{"compound": "VCuRb2S4", "space_group": "Fddd, no. 70", "method": "r2SCAN", "net magnetization [μB per atom]": 0.00}
{"compound": "Mo2Hg2O7", "space_group": "P-1, no. 2", "method": "r2SCAN", "net magnetization [μB per atom]": 0.00}
{"compound": "Ca3Co2O7", "space_group": "Cmc21", "method": "r2SCAN", "net magnetization [μB per atom]": 0.00}
{"compound": "Zn4RuZr", "space_group": "F-43m, no. 216", "method": "r2SCAN", "net magnetization [μB per atom]": 0.00}
{"compound": "ScTeS", "space_group": "Cmcm, no. 63", "method": "r2SCAN+rVV10", "net magnetization [μB per atom]": 0.00}
{"compound": "Ti2HfC", "space_group": "Cmmm, no. 65", "method": "r2SCAN", "net magnetization [μB per atom]": 0.00}
{"compound": "Sn2CuSr", "space_group": "Cmcm, no. 63", "method": "r2SCAN", "net magnetization [μB per atom]": 0.00}
{"compound": "Mg3Cs2Te4", "space_group": "Ibam, no. 72", "method": "r2SCAN+rVV10", "net magnetization [μB per atom]": 0.00}